DFT results

1. cerium disilicide(110) slab (I4_1/amd), slab thickness = 8.6 Å: BEEF-vdW (remark: doubtful: the average over energy may be far from the value at the Fermi level itself, and can even change the other way) density of states within about 0.2 eV of the Fermi level 2.316 states/eV per atom